1. BaPd [Pm-3m], interstitial H: r2SCAN meta-GGA (remark: in a cell of 8 atoms) binding energy of one added H atom 0.52 eV, volume that one added H atom takes up 3.3 Å³
2. CoNiSi4 [No. 166], hydrogen interstitial: r2SCAN meta-GGA (remark: in a cell of 18 atoms) binding energy of one added H atom -1.23 eV, volume that one added H atom takes up 3.0 Å³
3. Ga2AlP3 [Cmc21], interstitial H: r2SCAN meta-GGA binding energy of one added H atom -1.88 eV, volume that one added H atom takes up 4.1 Å³, change of the cell's net moment with one H atom added 1 μB
4. C4NNb5 [No. 87], hydrogen interstitial: r2SCAN meta-GGA binding energy of one added H atom -1.77 eV, volume that one added H atom takes up 6.9 Å³, change of the cell's net moment with one H atom added 0.00 μB
5. Sc3Zr3Ni2 [Cm], interstitial H: r2SCAN meta-GGA binding energy of one added H atom 1.03 eV, volume that one added H atom takes up 1.5 Å³, change of the cell's net moment with one H atom added -0.01 μB
6. Nb10Ge7 [P-31m], interstitial H: r2SCAN meta-GGA binding energy of one added H atom 0.10 eV, volume that one added H atom takes up 1.0 Å³, change of the cell's net moment with one H atom added 0.00 μB
7. B3W2 [No. 63], hydrogen interstitial: r2SCAN meta-GGA binding energy of one added H atom -1.84 eV, volume that one added H atom takes up 3.2 Å³, change of the cell's net moment with one H atom added 0.00 μB
8. Os2SiTi [No. 225], hydrogen interstitial: r2SCAN meta-GGA binding energy of one added H atom -1.97 eV, volume that one added H atom takes up 2.7 Å³, change of the cell's net moment with one H atom added 0.00 μB
9. LiPd2Sc3 [No. 227], hydrogen interstitial: r2SCAN meta-GGA binding energy of one added H atom 0.78 eV, volume that one added H atom takes up -0.6 Å³, change of the cell's net moment with one H atom added 0.00 μB
10. Bi4Pd15Zn [No. 123], hydrogen interstitial: r2SCAN meta-GGA binding energy of one added H atom 0.01 eV, volume that one added H atom takes up 2.2 Å³, change of the cell's net moment with one H atom added 0.00 μB
11. Fe12Ga3Rh16 [No. 225], hydrogen interstitial: r2SCAN meta-GGA binding energy of one added H atom 0.09 eV, volume that one added H atom takes up 1.3 Å³, change of the cell's net moment with one H atom added -0.11 μB, net moment lost on adding one H atom 0.11 μB
12. As3GeIr4 [No. 6], hydrogen interstitial: r2SCAN meta-GGA (remark: in a cell of 16 atoms) binding energy of one added H atom -0.97 eV, volume that one added H atom takes up 5.5 Å³